Computed values

Crystal & Space group & Method & Result \\
\hline
YbUTe4 & Imm2, No. 44 & r2SCAN+rVV10 & PDOS(EF) of ytterbium 5d orbitals per eV per atom of Yb 0.077; PDOS(EF) of ytterbium 4f orbitals per eV per atom of Yb 4.03; PDOS(EF) of uranium 6d orbitals per eV per atom of U 0.043; PDOS(EF) of uranium 5f orbitals per eV per atom of U 0.43; PDOS(EF) of tellurium 5s orbitals per eV per atom of Te 0.007; PDOS(EF) of tellurium 5p orbitals per eV per atom of Te 0.16 \\
Mg3Ga4Al2 & C2/m & DFT-r2SCAN & PDOS(EF) of gallium 4s orbitals per eV per atom of Ga 0.062; PDOS(EF) of gallium 4p orbitals per eV per atom of Ga 0.34; PDOS(EF) of aluminum 3p orbitals per eV per atom of Al 0.15 \\
HoCu2Si2 & I4/mmm, No. 139 & DFT-r2SCAN & PDOS(EF) of holmium 5d orbitals per eV per atom of Ho 0.37; PDOS(EF) of copper 3d orbitals per eV per atom of Cu 0.080; PDOS(EF) of silicon 3p orbitals per eV per atom of Si 0.22 \\
Zr3RhIr2Zn3 & P-62m & DFT-r2SCAN & PDOS(EF) of zirconium 4d orbitals per eV per atom of Zr 1.22; PDOS(EF) of rhodium 4d orbitals per eV per atom of Rh 0.54; PDOS(EF) of iridium 5d orbitals per eV per atom of Ir 0.49; PDOS(EF) of zinc 3d orbitals per eV per atom of Zn 0.017 \\
SrNiZn11 & C2/m & DFT-r2SCAN & PDOS(EF) of strontium 4d orbitals per eV per atom of Sr 1.05; PDOS(EF) of nickel 3d orbitals per eV per atom of Ni 0.76; PDOS(EF) of zinc 3d orbitals per eV per atom of Zn 0.009 \\
CrMn2Rh9 & P4/mmm, No. 123 & DFT-r2SCAN & PDOS(EF) of chromium 3d orbitals per eV per atom of Cr 0.83; PDOS(EF) of manganese 3d orbitals per eV per atom of Mn 0.44; PDOS(EF) of rhodium 4d orbitals per eV per atom of Rh 0.91 \\
Nb3ZnN & Cmcm, No. 63 & DFT-r2SCAN & PDOS(EF) of niobium 4d orbitals per eV per atom of Nb 0.64; PDOS(EF) of zinc 3d orbitals per eV per atom of Zn 0.025; PDOS(EF) of nitrogen 2p orbitals per eV per atom of N 0.059 \\
Pd19Ge12 & C2 & DFT-r2SCAN & PDOS(EF) of palladium 4d orbitals per eV per atom of Pd 0.22; PDOS(EF) of germanium 4s orbitals per eV per atom of Ge 0.060; PDOS(EF) of germanium 4p orbitals per eV per atom of Ge 0.36 \\
ErZrSb & I4/mmm, No. 139 & DFT-r2SCAN & PDOS(EF) of erbium 5d orbitals per eV per atom of Er 1.21; PDOS(EF) of zirconium 4d orbitals per eV per atom of Zr 1.16; PDOS(EF) of antimony 5s orbitals per eV per atom of Sb 0.012; PDOS(EF) of antimony 5p orbitals per eV per atom of Sb 0.097 \\
Ba3Pd2Ga4 & P-6m2, No. 187 & DFT-r2SCAN & PDOS(EF) of barium 5d orbitals per eV per atom of Ba 0.63; PDOS(EF) of palladium 4d orbitals per eV per atom of Pd 0.23; PDOS(EF) of gallium 4s orbitals per eV per atom of Ga 0.021; PDOS(EF) of gallium 4p orbitals per eV per atom of Ga 0.67 \\
Sc3Rh2Si4 & C2/m & DFT-r2SCAN & PDOS(EF) of scandium 3d orbitals per eV per atom of Sc 0.75; PDOS(EF) of rhodium 4d orbitals per eV per atom of Rh 0.52; PDOS(EF) of silicon 3p orbitals per eV per atom of Si 0.24 \\
ZrCuSiP & P4/nmm, No. 129 & DFT-r2SCAN & PDOS(EF) of zirconium 4d orbitals per eV per atom of Zr 0.26; PDOS(EF) of copper 3d orbitals per eV per atom of Cu 0.037; PDOS(EF) of silicon 3p orbitals per eV per atom of Si 0.11; PDOS(EF) of phosphorus 3p orbitals per eV per atom of P 0.088 \\
Pd2PtSb4 & C2/m, No. 12 & DFT-r2SCAN & PDOS(EF) of palladium 4d orbitals per eV per atom of Pd 0.18; PDOS(EF) of platinum 5d orbitals per eV per atom of Pt 0.23; PDOS(EF) of antimony 5s orbitals per eV per atom of Sb 0.055; PDOS(EF) of antimony 5p orbitals per eV per atom of Sb 0.37 \\
Ca3Cu3Ge & C2/m & DFT-r2SCAN & PDOS(EF) of calcium 3d orbitals per eV per atom of Ca 0.39; PDOS(EF) of copper 3d orbitals per eV per atom of Cu 0.087; PDOS(EF) of germanium 4s orbitals per eV per atom of Ge 0.023; PDOS(EF) of germanium 4p orbitals per eV per atom of Ge 0.69 \\
FeCuP6 & C2/m, No. 12 & DFT-r2SCAN & PDOS(EF) of iron 3d orbitals per eV per atom of Fe 0.62; PDOS(EF) of copper 3d orbitals per eV per atom of Cu 0.30; PDOS(EF) of phosphorus 3p orbitals per eV per atom of P 0.22 \\
WFe5 & F-43m, No. 216 & DFT-r2SCAN & PDOS(EF) of tungsten 5d orbitals per eV per atom of W 0.96; PDOS(EF) of iron 3d orbitals per eV per atom of Fe 0.83 \\
Ba2Au3Ga4Sb & P-4m2, No. 115 & DFT-r2SCAN & PDOS(EF) of barium 5d orbitals per eV per atom of Ba 0.42; PDOS(EF) of gold 5d orbitals per eV per atom of Au 0.076; PDOS(EF) of gallium 4s orbitals per eV per atom of Ga 0.037; PDOS(EF) of gallium 4p orbitals per eV per atom of Ga 0.39; PDOS(EF) of antimony 5s orbitals per eV per atom of Sb 0.023; PDOS(EF) of antimony 5p orbitals per eV per atom of Sb 0.23 \\
Pd7Se2 & P21/c, No. 14 & DFT-r2SCAN & PDOS(EF) of palladium 4d orbitals per eV per atom of Pd 0.41; PDOS(EF) of selenium 4p orbitals per eV per atom of Se 0.48 \\
Ce3Pm4YN8 & R-3m, No. 166 & DFT-r2SCAN & PDOS(EF) of cerium 5d orbitals per eV per atom of Ce 0.20; PDOS(EF) of cerium 4f orbitals per eV per atom of Ce 1.58; PDOS(EF) of promethium 5d orbitals per eV per atom of Pm 0.29; PDOS(EF) of yttrium 4d orbitals per eV per atom of Y 0.15; PDOS(EF) of nitrogen 2p orbitals per eV per atom of N 0.039 \\
Ti4CuAlC2 & P-6m2, No. 187 & DFT-r2SCAN & PDOS(EF) of titanium 3d orbitals per eV per atom of Ti 0.77; PDOS(EF) of copper 3d orbitals per eV per atom of Cu 0.14; PDOS(EF) of aluminum 3p orbitals per eV per atom of Al 0.16; PDOS(EF) of carbon 2p orbitals per eV per atom of C 0.063 \\
Zr2Fe7 & C2/m, No. 12 & DFT-r2SCAN & PDOS(EF) of zirconium 4d orbitals per eV per atom of Zr 0.54; PDOS(EF) of iron 3d orbitals per eV per atom of Fe 0.45 \\
Hf2ZrTaCo8 & R3m & DFT-r2SCAN & PDOS(EF) of hafnium 5d orbitals per eV per atom of Hf 0.55; PDOS(EF) of zirconium 4d orbitals per eV per atom of Zr 0.82; PDOS(EF) of tantalum 5d orbitals per eV per atom of Ta 1.52; PDOS(EF) of cobalt 3d orbitals per eV per atom of Co 0.43 \\
Mn2SnS4 & P2/m, No. 10 & DFT-r2SCAN & PDOS(EF) of manganese 3d orbitals per eV per atom of Mn 0.17; PDOS(EF) of tin 5s orbitals per eV per atom of Sn 0.14; PDOS(EF) of tin 5p orbitals per eV per atom of Sn 0.029; PDOS(EF) of sulfur 3p orbitals per eV per atom of S 0.21 \\
Sr4PdAg3 & Pmm2, No. 25 & DFT-r2SCAN & PDOS(EF) of strontium 4d orbitals per eV per atom of Sr 0.56; PDOS(EF) of palladium 4d orbitals per eV per atom of Pd 0.10; PDOS(EF) of silver 4d orbitals per eV per atom of Ag 0.025 \\